Simulation summary

Within AM05, ordered Hf0.5Zr0.5WO4 in P2/m is found to have a formation energy from the elements of -2.53 eV atom⁻¹. Ta2WCo9 in R3m (+0.75% uniaxial strain along [0001]) was studied in MACE-MPA-0 (machine-learned potential), where its ΔE vs. the undeformed cell equals 0.724 meV/atom and its applied uniaxial stress (σ > 0 for tension) equals 2.575 GPa. SiSn in P63mc was studied in rSCAN, where its calculated minimum direct band gap equals 0.510 eV. Within PBEsol, hexagonal Ti3Sn is found to have a volume per atom of 17.3 Å^3/atom. Li2CuI3 in P-3m1 was studied in PW91, where its calculated minimum direct band gap equals 1.871 eV. Within PBEsol, ordered Cd0.5Zn0.5S0.5Se0.5 in R3m is found to have a density of 5.115 g/cm³, a nearest-neighbor distance averaged over all atoms of 2.439 Å, an a of 4.016 Å, a lattice constant c of 20.14 Å and a mean bond length between the Zn site and its 4 nearest neighbours of 2.414 Å. Ba2MnFeO6 in P4/mmm (-0.8% uniaxial strain along [100]) was studied in PBEsol, where its lattice constant c equals 7.825 Å, its density equals 6.755 g/cm³, its nearest-neighbor distance averaged over all atoms equals 2.104 Å, its minimum first-shell distance around O equals 1.934 Å, its longest O–neighbour distance in the first coordination sphere equals 1.964 Å and its mean transverse strain ε_trans equals 0.249 %. Ge2ZrTiO6 in Pmm2 (at 3 GPa) was studied in PBEsol, where its volume per atom equals 12.6 Å^3/atom. CaGa in Cmcm was studied in PBE, where its volume per atom equals 26.2 Å^3/atom. ZrMoCN in P3m1 was studied in PET-MAD-S 1.6 (machine-learned potential), where its lowest zone-centre optic mode frequency (negative when imaginary) equals 137.8 cm⁻¹. Sc2BiAlO6 in P-6m2 was studied in PBEsol, where its formation energy from the elements equals -2.59 eV atom⁻¹. BiSb in P21/m was studied in MACE-MPA-0 (machine-learned potential), where its volume per atom equals 34.9 Å^3/atom. K2TaNbO6 in P4/mmm was studied in r²SCAN+SOC (remark: without LO-TO splitting), where its highest phonon wavenumber at q = 0 (without LO–TO splitting) equals 827 cm⁻¹. Within PBE, cubic LAO in Pm-3m (remark: doubtful) is found to have a m_h* (harmonic average over directions) of 0.913 m_0. Within PBE, Hg2SeTe in R-3m is found to have a DOS within ~0.2 eV of E_F of 0.604 states/eV per atom and a ⟨v_F⟩ of 6.068 10⁵ m/s. Within MACE-MPA-0 (machine-learned potential), HfNbO4 in P-4m2 is found to have a lowest zone-centre optic mode frequency (negative when imaginary) of 60.41 cm⁻¹. BaCu3Ga4 in P4/mmm was studied in PW91 (remark: doubtful: it includes the strain energy of another functional's geometry), where its formation energy from the elements equals -0.20 eV atom⁻¹. Within r²SCAN, Cs2HfMgBr6 in P-3m1 is found to have a m_h* (harmonic average over directions) of 1.148 m_0. cubic perovskite rubidium lead triiodide was studied in revPBE, where its formation energy from the elements equals -1.02 eV atom⁻¹. Within PBE, TbNiBi2 in P6/mmm is found to have a volume per atom of 25.4 Å^3/atom. Within PET-OMat-S (machine-learned potential), Ti3Mo3C2N4 in P-3m1 (+2.4% shear strain between [11-20] and [1-100]) is found to have a ΔE vs. the undeformed cell of 2.696 meV/atom and a τ of 3.541 GPa. rutile ruthenium(IV) oxide was studied in r²SCAN+rVV10, where its DOS within ~0.2 eV of E_F equals 0.506 states/eV per atom. Within r²SCAN, ordered Zr0.25Hf0.75Si in Pc is found to have a density of 8.985 g/cm³, a nearest-neighbor distance averaged over all atoms of 2.578 Å, an a of 6.463 Å, a unit-cell parameter b of 6.896 Å, a lattice constant c of 6.463 Å and an interaxial angle β in the conventional cell of 108.5 degrees. Within PET-OMat-S (machine-learned potential), cubic BaTiO3 in Pm-3m is found to have a bulk modulus B_0 of 160 GPa. Measurements on BaTiO3 (Pm-3m) find a bulk modulus of 200 GPa (cubic perovskite).